First-principles data

r2SCAN+rVV10 predicts that the band of the symmetric N-H stretch of NH2 bonded to Hf (the lower in wavenumber of 2 such; one mode per cell) at the reacting site after the step N-HfCl2(NH2)* + NH3 → N-HfCl(NH2)2* + HCl (earlier: HfCl4 binds at N-H and loses Cl as HCl, then NH3 replaces the grafted group's Cl with NH2, releasing HCl) on β-Si₃N₄(0001) covered with NH₂ (6.0 nm⁻²) and NH (6.0 nm⁻²) (1.5 nm² cell) (remark: not checked against measurements; the product may have lower forms) has an infrared intensity (per cell, field normal to the surface) of 0.3 km/mol.